First-principles data

Within DFT-LDA, tetragonal BiSbOS<sub>2</sub> (P4/nmm, tetragonal) (+3% biaxial strain parallel to (001)) is found to have an E<sub>strain</sub> of 21.49 meV/atom and an average in-plane stress (σ<sub>xx</sub> + σ<sub>yy</sub>)/2 (tensile > 0) of 5.519 GPa.

beta-cristobalite-type GeO<sub>2</sub> (I-42d, tetragonal) (+2.4% [001] uniaxial strain, lateral dimensions fixed) was studied in r2SCAN meta-GGA, where its E<sub>strain</sub> equals 1.036 meV/atom and its applied uniaxial stress (σ > 0 for tension) equals 1.286 GPa.

triclinic Si<sub>3</sub>GeTe<sub>4</sub>I<sub>4</sub> (P1, triclinic) (-0.75% biaxial strain parallel to (010)) was studied in rVV10, where its E<sub>strain</sub> equals 0.441 meV/atom and its average in-plane stress (σ<sub>xx</sub> + σ<sub>yy</sub>)/2 (tensile > 0) equals -0.269 GPa.

Within r2SCAN+D3(BJ), rhombohedral Rb<sub>2</sub>ZrCl<sub>6</sub> (R-3, rhombohedral) (+1.2% biaxial strain parallel to (11-20)) is found to have an E<sub>strain</sub> of 0.832 meV/atom and an average in-plane stress (σ<sub>xx</sub> + σ<sub>yy</sub>)/2 (tensile > 0) of 0.384 GPa.

Within r2SCAN+D4, tetragonal Rb<sub>2</sub>Ca<sub>2</sub>SbBi (P4mm, tetragonal) (+3% [100] uniaxial strain, lateral dimensions fixed) is found to have an E<sub>strain</sub> of 4.462 meV/atom and an applied uniaxial stress (σ > 0 for tension) of 1.127 GPa.

Within BEEF-vdW, cubic AgCuSb (F-43m, cubic) (-4.5% biaxial strain parallel to (001)) (remark: doubtful) is found to have an E<sub>strain</sub> of 19.06 meV/atom.

Al5AsSb4 (R3m) (-1.6% biaxial strain in the (0001) plane) was studied in r2SCAN meta-GGA, where its E<sub>strain</sub> equals 6.000 meV/atom and its average in-plane stress (σ<sub>xx</sub> + σ<sub>yy</sub>)/2 (tensile > 0) equals -2.180 GPa.

Within DFT-LDA, Li2O (P42/mnm) (+2% biaxial strain in the (001) plane) is found to have an E<sub>strain</sub> of 3.085 meV/atom and an average in-plane stress (σ<sub>xx</sub> + σ<sub>yy</sub>)/2 (tensile > 0) of 2.667 GPa.

orthorhombic K<sub>4</sub>Cu<sub>4</sub>SeS<sub>3</sub> (Imm2, orthorhombic) (-1.2% biaxial strain parallel to (010)) was studied in PET-OMAD-S+D3(BJ) (machine-learned potential), where its E<sub>strain</sub> equals 3.095 meV/atom and its average in-plane stress (σ<sub>xx</sub> + σ<sub>yy</sub>)/2 (tensile > 0) equals -2.079 GPa.

Within GGA-PBEsol, wurtzite AlSb (P63mc) (-0.75% biaxial strain in the (0001) plane) is found to have an E<sub>strain</sub> of 1.262 meV/atom and an average in-plane stress (σ<sub>xx</sub> + σ<sub>yy</sub>)/2 (tensile > 0) of -0.923 GPa.

Cs4RbCuO2Te (P4/mmm) (+3.38% shear strain between [110] and [001]) was studied in PBEsol+U, where its E<sub>strain</sub> equals 0.575 meV/atom and its shearing stress equals 0.153 GPa.

Within GGA-PBEsol, trigonal CaMg<sub>2</sub>Sb<sub>2</sub> (P-3m1, trigonal) (+3% biaxial strain parallel to (0001)) is found to have an E<sub>strain</sub> of 14.04 meV/atom and an average in-plane stress (σ<sub>xx</sub> + σ<sub>yy</sub>)/2 (tensile > 0) of 2.585 GPa.

rhombohedral In<sub>6</sub>WO<sub>12</sub> (R-3, rhombohedral) (under biaxial strain of +3% in the (0001) plane, other dimensions fixed) was studied in PET-OMAD-S+D3(BJ) (machine-learned potential), where its E<sub>strain</sub> equals 22.80 meV/atom and its average in-plane stress (σ<sub>xx</sub> + σ<sub>yy</sub>)/2 (tensile > 0) equals 9.271 GPa.

rhombohedral ZnAl<sub>4</sub>Sb<sub>4</sub>S (R3m, rhombohedral) (sheared by +2.25% between the [0001] and [1-100] axes) was studied in r2SCAN meta-GGA, where its E<sub>strain</sub> equals 1.185 meV/atom and its shearing stress equals 0.605 GPa.

Na2LiAg3C6 (R32) (+2.25% uniaxial strain along [11-20]) was studied in GGA-PBEsol, where its E<sub>strain</sub> equals 0.367 meV/atom and its applied uniaxial stress (σ > 0 for tension) equals 0.282 GPa.

Within SevenNet-0 (machine-learned potential), L12 TiIr3 (Pm-3m) (+1% biaxial strain in the (001) plane) is found to have an E<sub>strain</sub> of 2.016 meV/atom and an average in-plane stress (σ<sub>xx</sub> + σ<sub>yy</sub>)/2 (tensile > 0) of 2.171 GPa.

B3 BeS (+1% biaxial strain parallel to (111)) was studied in MACE-MPA-0 (machine-learned potential), where its E<sub>strain</sub> equals 2.096 meV/atom and its average in-plane stress (σ<sub>xx</sub> + σ<sub>yy</sub>)/2 (tensile > 0) equals 2.270 GPa.

Within GGA-PBEsol, monoclinic MgZnHfTiN<sub>4</sub> (P2/m, monoclinic) (under biaxial strain of +2.4% in the (001) plane, other dimensions fixed) is found to have an E<sub>strain</sub> of 17.97 meV/atom and an average in-plane stress (σ<sub>xx</sub> + σ<sub>yy</sub>)/2 (tensile > 0) of 10.96 GPa.

Within PET-OMat-S (machine-learned potential), cubic Cu<sub>3</sub>AsS<sub>4</sub> (P-43m, cubic) (+2% [110] uniaxial strain, lateral dimensions fixed) is found to have an E<sub>strain</sub> of 2.576 meV/atom and an applied uniaxial stress (σ > 0 for tension) of 2.207 GPa.

rhombohedral ScInN<sub>2</sub> (R3m, rhombohedral) (uniaxially strained by +1.5% along [0001]) was studied in r2SCAN meta-GGA, where its E<sub>strain</sub> equals 1.936 meV/atom and its applied uniaxial stress (σ > 0 for tension) equals 2.925 GPa.

Within r2SCAN meta-GGA, orthorhombic Li<sub>4</sub>CuNBrCl (Imm2, orthorhombic) (-1% biaxial strain parallel to (010)) is found to have an E<sub>strain</sub> of 1.217 meV/atom and an average in-plane stress (σ<sub>xx</sub> + σ<sub>yy</sub>)/2 (tensile > 0) of -1.214 GPa.

Within WC, rhombohedral LiSc<sub>2</sub>TaO<sub>6</sub> (R3, rhombohedral) (under biaxial strain of +2.25% in the (0001) plane, other dimensions fixed) is found to have an E<sub>strain</sub> of 12.23 meV/atom and an average in-plane stress (σ<sub>xx</sub> + σ<sub>yy</sub>)/2 (tensile > 0) of 7.356 GPa.

Within r2SCAN meta-GGA, tetragonal Mg<sub>2</sub>CdZnO<sub>4</sub> (P-4m2, tetragonal) (uniaxially strained by +0.5% along [001]) is found to have an E<sub>strain</sub> of 0.049 meV/atom and an applied uniaxial stress (σ > 0 for tension) of 0.248 GPa.

monoclinic ZrTiS<sub>6</sub> (Pm, monoclinic) (sheared by +1.8% between the [010] and [001] axes) was studied in r2SCAN+D3(BJ)-ATM, where its E<sub>strain</sub> equals 0.371 meV/atom and its shearing stress equals 0.328 GPa.